Computed values

[DFT (r2SCAN)] InAlP2 [P-4m2], interstitial C (remark: this charge state isn't settled): d_min(C–P), q = 0 = 1.71 Å